DFT results

1. Pb₃SSeTe(010) slab in P2₁/m, t_film = 8.7 Å: hybrid DFT (HSE06) mean distance to the nearest neighbour 2.770 Å, distance between the film's outermost nuclei 6.974 Å, shortest distance between two atoms 2.603 Å
2. Ti₂VPd₈(100) slab in C2/m, t_film = 13.1 Å: DFT-PBEsol mean distance to the nearest neighbour 2.590 Å, distance between the film's outermost nuclei 11.78 Å, shortest distance between two atoms 2.465 Å
3. Mn2FeGa in Fm-3m, (110) surface, 8.2 Å film: DFT-PBEsol mean distance to the nearest neighbour 2.445 Å, distance between the film's outermost nuclei 6.159 Å, shortest distance between two atoms 2.375 Å
4. NbWSSe₃ in Pmn2₁, ultrathin sheet, number of layers: 3: r2SCAN+D3(BJ) mean distance to the nearest neighbour 2.476 Å, height between the outermost atoms 16.10 Å, mean spacing of the layers 6.364 Å
5. YCuSe2 in P3m1, (11-20) surface, 4.0 Å film: hybrid DFT (HSE06) mean distance to the nearest neighbour 2.471 Å, distance between the film's outermost nuclei 2.717 Å, shortest distance between two atoms 2.394 Å
6. Ca₃CrN₃(001) slab in Cmcm, t_film = 5.0 Å: DFT (r2SCAN) mean distance to the nearest neighbour 2.028 Å, distance between the film's outermost nuclei 2.618 Å, shortest distance between two atoms 1.734 Å
7. AuZn₂Ga(110) slab in P4/mmm, t_film = 12.3 Å: DFT (r2SCAN) mean distance to the nearest neighbour 2.578 Å, distance between the film's outermost nuclei 10.16 Å, shortest distance between two atoms 2.547 Å
8. HfTa₂Al₂, (100) thin film, ca. 11 Å thick, in the ordered crystal's own setting, outermost Al sites occupied by Mg: DFT-PBEsol mean distance to the nearest neighbour 2.688 Å, height between the outermost atoms 9.803 Å, distance from a replaced site to the nearest atom of the rest of the film 2.744 Å
9. corundum-type In₂S₃(11-20) slab, t_film = 13.1 Å: hybrid DFT (HSE06) mean distance to the nearest neighbour 2.523 Å, distance between the film's outermost nuclei 12.82 Å, shortest distance between two atoms 2.440 Å
10. Ti8Ta6Al in R-3, (0001) surface, 11.2 Å film: DFT (r2SCAN) mean distance to the nearest neighbour 2.673 Å, distance between the film's outermost nuclei 9.787 Å, shortest distance between two atoms 2.618 Å
11. YZrP₂(10-10) slab in R-3m, t_film = 5.5 Å: DFT (r2SCAN) mean distance to the nearest neighbour 2.606 Å, distance between the film's outermost nuclei 5.297 Å, shortest distance between two atoms 2.527 Å
12. TaRu(010) slab in Cmmm, t_film = 10.1 Å: DFT (r2SCAN) mean distance to the nearest neighbour 2.653 Å, distance between the film's outermost nuclei 9.548 Å, shortest distance between two atoms 2.582 Å
13. pyrite-type SiN₂(001) slab, t_film = 8.9 Å: hybrid DFT (HSE06) mean distance to the nearest neighbour 1.586 Å, distance between the film's outermost nuclei 7.499 Å, shortest distance between two atoms 1.448 Å
14. Be₃N₂, (10-10) thin film, thickness ~7 Å, Mn replacing the outermost Be atoms: DFT-PBEsol mean distance to the nearest neighbour 1.684 Å, height between the outermost atoms 7.152 Å, distance from a replaced site to the nearest atom of the rest of the film 1.811 Å
15. MgAu₂Bi(110) slab in P4/mmm, t_film = 7.3 Å: DFT (r2SCAN) mean distance to the nearest neighbour 2.862 Å, distance between the film's outermost nuclei 5.029 Å, shortest distance between two atoms 2.731 Å
16. TaW₄S₈Se₂ in Cm, ultrathin sheet, number of layers: 2: r2SCAN+D3(BJ) mean distance to the nearest neighbour 2.423 Å, height between the outermost atoms 9.573 Å, mean spacing of the layers 6.197 Å